DFT results

CaZn₂Al₂(100) [I4/mmm, No. 139], 6.1-Å-thick slab / HISS / calculated band-gap energy 0.0 eV